DFT results

[DD-PBE0 on HSE06 geometries] diamond (carbon), Hf_C defect, charge -1, spin 1/2, about D2d symmetry, nucleus: Hf with 12 C at 1.92 to 2.60 Å, part of the defect and with the most spin: Voronoi atomic spin population ρ = 0.378 electrons
[DD-PBE0 on HSE06 geometries] diamond cubic silicon in Fd-3m, Au at a substitutional site complexed with an interstitial vanadium atom, charge +1, spin 1/2, about C2v symmetry, nucleus: Au with 4 Si at 2.40 to 2.46 Å and 1 V at 2.75 Å, part of the defect, 2.75 Å from the atom with the most spin (remark: the ground state is unsure; may be spin-contaminated): Voronoi atomic spin population ρ = -0.218 electrons
[PBEsol on HSE06 geometries] 4H-silicon carbide, (Cl_C–Mg_Si) defect complex, 4H polytype, charge 0, spin 1/2, on the hexagonal site of C and the quasi-cubic site of Si, about C1 symmetry, nucleus: Si with 4 C at 1.88 to 1.89 Å and 1 Si at 2.61 Å, 2.61 Å from the atom with the most spin: Voronoi atomic spin population ρ = 0.050 electrons
[r²SCAN on HSE06 geometries] rutile titania in P4_2/mnm, Mo_Ti defect, charge +1, spin 1/2, about Cs symmetry, nucleus: Ti with 6 O at 1.94 to 2.01 Å, 3.6 Å from the atom with the most spin, mean of 2 alike (remark: its structure isn't quite that of the measured centre): Voronoi atomic spin population ρ = 0.017 electrons
[HSE06 hybrid DFT] rutile stannic oxide in P4_2/mnm, (Al_Sn–Sb_Sn) defect complex, charge +1, spin 1/2, about C1 symmetry, nucleus: Sn with 6 O at 2.06 to 2.10 Å, 4.85 Å from the atom with the most spin: Voronoi atomic spin population ρ = 0.000 electrons
[DD-PBE0 on HSE06 geometries] monoclinic HfO2 in P21/c, C on O's site next to W on Hf's site, charge -2, spin 1, on the O site with 4 Hf at a mean 2.20 Å, about C1 symmetry, nucleus: Hf with 6 O at 2.08 to 2.30 Å and 1 C at 2.10 Å, 3.88 Å from the atom with the most spin: Voronoi atomic spin population ρ = 0.056 electrons
[DD-PBE0 on HSE06 geometries] alpha-germanium, (Si_Ge–H_i) defect complex, at the measured lattice, charge 0, spin 1/2, about C3v symmetry, nucleus: Ge with 4 Ge at 2.44 to 2.45 Å, 8.41 Å from the atom with the most spin, mean of 3 alike (remark: this charge is never the stable one; probably depends on the cell's size): Voronoi atomic spin population ρ = 0.009 electrons
[HSE06 hybrid DFT] h-boron nitride, (Al_B–Be_B) defect complex, at the measured lattice, charge 0, spin 1/2, about C1 symmetry, nucleus: Al with 4 N at 1.75 to 2.03 Å, part of the defect, 1.79 Å from the atom with the most spin: Voronoi atomic spin population ρ = 0.008 electrons, s contribution to the site's PAW-sphere spin magnetisation = -0.004 electrons, p-projected spin magnetization within the atom's PAW sphere = 0.003 electrons, d contribution to the site's PAW-sphere spin magnetisation = 0.011 electrons